CeY2As3 (#164) | r2SCAN (remark: the magnetic order is undecided) | net moment: 0.1 μB per atom
Mn12Zn3InC4 (Im-3m) | PBE | energy of formation: 0.0 eV per atom
BaPtSb (#62) | r2SCAN | net moment: 0.0 μB per atom
LiBr (F-43m) | r²SCAN+rVV10 | energy of formation: -1.7 eV per atom [observed: LiBr (Fm-3m): formation enthalpy -350.91 kJ/mol]